Calculated properties

Compound & Space group & System & Theory & Remark & Result \\
\hline
gaseous RuF2(CO) & - & name: carbonyldifluororuthenium & binary-encounter-Bethe (BEB) theory on G0W0 levels//ωB97X-D3(BJ) & not checked against measurements & total electron-impact ionization cross section at 70 eV 10.3 Å²; total electron-impact ionization cross section at 100 eV 10.7 Å²; total electron-impact ionization cross section at 200 eV 9.43 Å²; total electron-impact ionization cross section at 500 eV 6.04 Å²; total electron-impact ionization cross section at 1000 eV 3.80 Å² \\
F⁻/NH$_4$⁺ attack on the Si–N bond of Si(OSiH$_3$)$_2$(NH$_2$)–NHSiH$_3$ (SiON cluster model) in water & - & microsolvated by 3 additional H2O, c(preassociated etchant) = 1 mol/L, associative path & PBE0-D3(BJ)/SMD//B3LYP-D4 & this method missed its lab check; the change with temperature is unreliable; ωB97M-V's Si-N barriers are far below those from measured etch rates & log10 of the Eyring rate constant per bond (s⁻¹) at 80 °C and 1 M preassociated etchant 4.2 \\
O transfer to the surface (WOF* → WF* + O*) on the Si-terminated (112) slab of tetragonal WSi$_2$ with a preadsorbed F layer of 9.6 atoms nm⁻² & - & periodic surface cell of 1.24 square nanometres & optB88-vdW//rev-vdW-DF2 & the same calculation in rev-vdW-DF2 missed its lab check on clean surfaces' barriers; the barrier may be too high, as the path starts above the reactants' lowest state; the surface itself rearranges; may include a further rebuilding of the surface & change in transition-state energy from the clean surface, with both energies relative to the gas 0.82 eV \\
pristine Ir(111) & - & band of the skeletal bend at CH bonded to two C and Pt (mixed with the skeletal bend at C bonded to three C; the lower in wavenumber of 2 such; 2 modes per cell) at the reacting site after the step Pt(MeCp)Me3 → Pt(MeCp)Me2* + Me*, slab model with a cell area of 1.0 nm² & PBEsol & such values missed their lab check in r2SCAN+rVV10; other bonds also changed, which the equation doesn't show; the product may have lower forms & intensity-weighted centroid of the harmonic frequencies 325 cm-1 \\
the aqueous cleavage of the Sn-O bond of Sn(CH3)2(OH)-OSn(OH)2CH3 (a cluster model of a tin-oxo resist) by acid hydrolysis with H3O⁺ & - & 3 further explicit waters, etchant at 1 mol/L, hydrolysis & PBE0-D3(BJ)/SMD//B3LYP-D4 & this method missed its lab check; no saddle was found, so a constrained structure stands in for it; includes the metal's uptake of water; the metal may hold too few waters; forms with a further bridge, which can be much lower, were left out & Gibbs free energy of activation for Sn–O bond cleavage at 25 °C relative to the separated reactants 3.9 kJ/mol \\
amorphous In-Ga-Zn oxide (In:Ga:Zn = 3:2:1) & - & In atom (bonded to 6 O; 3.73 Å from the defect) at an O vacancy holding two H (charge 0; as two H on metals; the missing O was bonded to 3 In and 1 Ga; nearest metals In at 2.1 Å, Ga at 2.2 Å, In at 2.4 Å, In at 2.4 Å and Ga at 3.7 Å) & HSE06 on r²SCAN geometries & such values missed their lab check, which had only other elements; a learned potential made the glass & ¹¹⁵In quadrupolar coupling constant C_Q -239 MHz \\
fluorinated monoclinic HfO2(-111), with 18.3 F per nm² & - & O atom (bonded to H and C; donating an H bond to F) of intact adsorbed CF3COOH, coverage 0.76 per nm² & r²SCAN+rVV10 & the surface is metastable, as it has a lower form; a bond of the surface opens & O–H bond length 1.01 angstrom; O–C bond length 1.28 angstrom; hydrogen-bond distance from the donated H to the F acceptor 1.54 angstrom; vertical position with respect to the top non-H surface atom prior to adsorption 1.5 angstrom \\
monolayer PbGeSSe in the SnS structure (Ge, Se above, Pb, S below) & - & polar initial guess, then relaxed & r²SCAN & not checked against measurements & a$_{armchair}$ 4.391 angstrom; lattice parameter in the zigzag direction 4.034 angstrom; thickness from atomic positions (z$_{max}$ − z$_{min}$) 2.72 angstrom; polar shift of the metal sublattice along the armchair direction 0.383 angstrom; in-plane 2D polarization 314 pC/m; step in the planar-averaged electrostatic potential, upper vacuum minus lower -1.259 V \\
hydroxylated anatase TiO2(001), with 4.7 terminal OH per nm² & - & C atom (in C7H20NSi, which has no bond to the surface; bonded to 2 H, N and C; one of 2 alike) of reacted SiMe3(NEt2) (turned into C7H20NSi (with H from the slab, with no bond to the surface)), coverage 0.78 per nm² & r²SCAN ΔSCF on r²SCAN+rVV10 geometries & its lab check passed, but had no case like this; the real surface's full reconstruction is left out; other products may be lower & E$_B$(C 1s) (adsorbate-free surface E$_{vac}$ = 0, calibrated to one experimental line) 292.21 eV \\
amorphous oxide of Ga and Zn in the atomic ratio 2:1 & - & O atom (bonded to 3 Ga; 3.20 Å from the defect) at interstitial H (charge -1; as H on metal; nearest metals Ga at 1.6 Å, Ga at 2.7 Å, Zn at 2.8 Å, Zn at 3.0 Å and Ga at 3.0 Å) & r²SCAN & not checked against measurements; a learned potential made the glass; usually not the lowest form at this charge; includes a lasting rearrangement of the glass; without the cell's charged background, about 0.2 eV higher per unit of positive charge; with the core hole its sign may differ & initial-state chemical shift of the O 1s binding energy from its mean in the defect-free film 0.74 eV; initial-state O 1s core-level shift (CLS) from the same atom's binding energy in the pristine structure 0.15 eV \\
amorphous oxide of In and Zn in the atomic ratio 1:1 & - & O atom (bonded to 3 In and 1 Zn; 3.23 Å from the defect) at an O vacancy with one H 4.2 Å away (charge +1; as H on metal; the missing O was bonded to 3 In and 1 Zn; the metals nearest to the vacant site are In at 2.0 Å, In at 2.3 Å, In at 2.5 Å, Zn at 2.6 Å and Zn at 2.6 Å) & LAK on r²SCAN geometries & such values missed their lab check; a learned potential made the glass & ¹⁷O quadrupole coupling constant (C_Q) 2.15 MHz \\
amorphous In-Ga-Zn oxide (In:Ga:Zn = 1:1:2) & - & O atom (neighbours Ga at 1.88 Å (which has 4 O), Zn at 1.97 Å (4 O), Zn at 1.99 Å (4 O), Zn at 2.13 Å (5 O)), defect-free, quenched sample 8, 1 eV broadening, energy scale calibrated to ZnO's measured peak & r²SCAN with a full core hole & such values missed their lab check; a learned potential made the glass & photon energy at which the O K-edge absorption cross section first reaches 0.25 Mb 532.64 eV; E$_{centroid}$ (O K-edge XAS, 528–548 eV) 538.72 eV; X-ray absorption peak energy E$_p$ (O K edge, 1st of 3 peaks) 534.7 eV; hν at the 2nd of 3 O K-edge absorption maxima 537.8 eV; O K-edge XANES peak position (peak 3 of 3) 542.7 eV \\
Ge (Fd-3m) with Be on 1.56% of the Ge sites (6.8×10²⁰ cm⁻³) & - & periodic array of neutral dopants, at the undoped r2SCAN lattice, no spin-orbit coupling, conduction band edge taken at L & HSE06 on r²SCAN geometries & not checked against measurements & p/N$_A$ 2 \\
O-site vacancy in 1:2 Ga:Zn amorphous oxide (cation atomic ratio) & - & - & DD-PBE0 & a learned potential made the glass; not checked against measurements & σ of ε(+2/0) over sites 0.29 eV \\
hafnium carbide & Fm$\bar{3}$m & point defect $\mathrm{Cd_{Hf}}$ & RPBE on r²SCAN geometries & not checked against measurements & dissolution energy of Cd with elemental bulk Cd and Hf as reference states 7.02 eV \\
quartz (silica) & P3$_2$21 & $\mathrm{Cu_{i}}$–$\mathrm{C_{O}}$ complex, total spin moment of 1 μB in the 0 charge state and 0 μB in the -1 charge state, with a metastable structure in the -1 charge state & HSE06 & such energies were too low in their lab check & E$_{em}$^vert (e⁻ capture, initial q = 0) 1.26 eV; E$_{opt}$ (vertical), electron photoionization to the conduction band from charge -1 3.34 eV; vertical emission energy for recombination of a valence band hole with the defect in charge state -1 4.48 eV; vertical optical transition energy for hole ionization at q = 0 6.56 eV \\
a single Cu adatom on one layer of pseudomorphic Ru on Ta(110) & - & - & RPBE & not checked against measurements; the clean slab's structure differs between functionals; the added element's arrangement is assumed & activation barrier for atomic exchange between the adatom and the surface layer 0.522 eV \\
amorphous In-Ga-Zn oxide (In:Ga:Zn = 5:1:6) & - & O atom (bonded to 1 In and 2 Zn at 1.86 to 2.03 Å), defect-free, quenched sample 5 & LAK on r²SCAN geometries & such values missed their lab check; a learned potential made the glass & ¹⁷O quadrupole coupling constant (C_Q) 3.78 MHz \\
interstitial diffusion of O along the (111) twin boundary of MnP-type NiSi & - & - & PBEsol & not checked against measurements; some host atoms leave their sites in the lowest form & excess migration barrier over bulk for the easiest direction 1.13 eV; migration barrier in the easiest direction minus the bulk's, plus the segregation energy -0.54 eV \\
nickel disilicide & Fm$\bar{3}$m & F trapped at a vacancy of Ni, 2 Si adjacent to F, one Si atom relocated from its regular position to one of the Ni sites & r²SCAN & - & d$_{min}$(F-Si) 1.74 angstrom; distance from F to the nearest ideal Si lattice site (vacant) 1.23 angstrom \\
clean InAs(110) & - & surface In atom (bonded to 3 As, and to Cl of the adsorbate; 0.3 Å below the adsorbate-free surface's top heavy atom) beside the adsorbed product of the step TiCl4 → TiCl3* + Cl*, adsorbed at an areal density of 0.64/nm² & r²SCAN ΔSCF on r²SCAN+rVV10 geometries & its lab check passed, but had no case like this; its calibration, in a metal, may not carry over; the product may have lower forms & E$_B$(In 3d5/2) (adsorbate-free surface E$_{vac}$ = 0, calibrated to one experimental line) 449.12 eV \\
gaseous Pt(SiCl3)(acac) & - & acac: acetylacetonate & ωB97X-D3(BJ) & - & permanent electric dipole moment (μ) 3.54 D \\
gas-phase reaction CoCp2 + Si(NH2)4 → Co(NH2)Cp + Si(NH2)3(cyclo[CHCHCHCHCH]) & - & second reactant: a molecular model of an amino group; surface modeled: silicon nitride & ωB97X-D3(BJ) & another of the model's groups binds in the highest saddle, which may lie too low & entropy of activation at 298 K and 1 bar, quartet pathway, referenced to the separated reactants -170.4 J/(mol K); zero-point term in ΔH‡ for the quartet pathway, referenced to separated reactants 10.2 kJ/mol \\
4H-silicon carbide & P6$_3$mc & point defect $\mathrm{W_{C}}$, 4H structure, W relaxed to an interstitial-like position next to the vacant hexagonal carbon site, defect charge +2, 1×10²⁰ defects per cm³, excluding scattering by free carriers, mean over crystal directions & r²SCAN + T-matrix and Boltzmann transport & this method missed its lab check on dopants that give free carriers; the defect's scattering is probably a little low & lattice thermal conductivity κ$_L$ at room temperature including only the force-constant perturbation of the defect 149 W m⁻¹ K⁻¹ \\
initially bare AlN(10-10), after replacing 4.3 N per nm² by 3 F each & - & 0.93 nm² cell & r²SCAN+rVV10 & a rebuilt layer, which a real surface needn't reach & LUMO level of the upper half of the slab relative to vacuum -3.51 eV \\
N_O point defect close to the interface of amorphous HfO$_2$ on amorphous InGaZn$_4$O$_7$ & - & 0.7 Å into the amorphous HfO2 from interface 2, at a site bonded to 3 Hf, Fermi level at the VBM of amorphous InGaZn4O7, against N2 molecules and O2 molecules & r²SCAN & one site in one model; the defect moves or rebonds away from this site; not converged with the cell's size; its depth differs with its charge; not checked against measurements & ΔH$_f$ (q = +4) -0.35 eV \\
a Si dangling bond (backed by three O) with added F near the interface of nitrided SiO2 on Si0.75Ge0.25(110) strained to Si & - & 6.1 Å into the amorphous SiO2 from interface 1 & HISS & one site in one model; the site was built around H, so may be tight; a lower structure may be missing; not checked against measurements & binding energy of F relative to a free F atom (positive if bound), charge state 0 before and after binding 7.08 eV; E$_{bind}$(F) (relative to the isolated atom, ε$_F$ at the VBM of Si$_{0.75}$Ge$_{0.25}$, positive if exothermic) 6.78 eV; F binding energy relative to the gas-phase atom (positive when bound, E$_F$ midway between the VBM and CBM of Si$_{0.75}$Ge$_{0.25}$) 7.08 eV; binding energy with respect to free atomic fluorine for a Fermi level at the Si$_{0.75}$Ge$_{0.25}$ conduction-band edge (positive means favourable) 7.08 eV \\
gaseous LaCl2(NEt2) & - & name: dichloro(diethylamido)lanthanum & binary-encounter-Bethe (BEB) theory on Hartree-Fock orbitals with an ωB97M-V threshold & not checked against measurements & total electron-impact ionization cross section at 70 eV 24.0 Å²; total electron-impact ionization cross section at 100 eV 23.2 Å²; total electron-impact ionization cross section at 200 eV 18.2 Å²; total electron-impact ionization cross section at 500 eV 10.6 Å²; total electron-impact ionization cross section at 1000 eV 6.38 Å² \\
a-Al$_2$O$_3$/a-InGaZnO$_4$ stack & - & O atom (bonded to 2 Al at 1.77 to 1.79 Å and 1 In at 2.01 Å; bonded to the added In; 0.7 Å into the amorphous Al2O3 from the interface) at In on Al's site (charge 0; 1.4 Å into the amorphous Al2O3 from the interface) in a stack & r²SCAN ΔSCF on HSE06 geometries & atoms' shifts narrowly missed their lab check; one small model of the interface; includes a wider rearrangement of the stack; atoms move off their sites & change in the same atom's O 1s binding energy on introducing the defect -0.19 eV \\
zirconia(101) & P4$_2$/nmc & tetragonal structure, 17.8 Å slab, cut between atomic planes 1.17 Å apart, with O outermost on both sides, reconstructed in a cell of 3.60 × 12.70 Å, for the Zr atom 0.89 Å below the outermost atom & r²SCAN & - & net Bader charge 2.65 e; d$_{min}$(Zr-O) 2.032 angstrom \\
the gas-phase abstraction Co(EtCp)2 + CH3 → Co(cyclo[C(CHCH3)CHCHCHCH])(EtCp) + CH4 & - & - & transition-state theory with Eckart tunneling on PBE0-D3(BJ)//ωB97X-D3(BJ) & not checked against measurements & log10 of the bimolecular rate constant in cm³/(molecule·s) at 100 °C (high-pressure limit) -14.6; log10 of the bimolecular rate constant in cm³/(molecule·s) at 200 °C (high-pressure limit) -14.3; log10 of the bimolecular rate constant in cm³/(molecule·s) at 300 °C (high-pressure limit) -14.0; log10 of the bimolecular rate constant in cm³/(molecule·s) at 400 °C (high-pressure limit) -13.8 \\
the reaction Ti(CH3)2Cp2* + H* → Ti(CH3)Cp2* + CH4* on Si-terminated TiSi(210) (axes b < c < a) & - & - & harmonic transition-state theory on rev-vdW-DF2 & this method missed its lab check on barriers & log10 k$_{fwd}$ (s⁻¹ per site, unit coverages) at 200 °C 3.1; log10 k$_{fwd}$ (s⁻¹ per site, unit coverages) at 300 °C 4.9; log10 k$_{fwd}$ (s⁻¹ per site, unit coverages) at 400 °C 6.2; log10 of the backward rate constant in site⁻¹ s⁻¹ at 300 °C and unit coverages -3.2 \\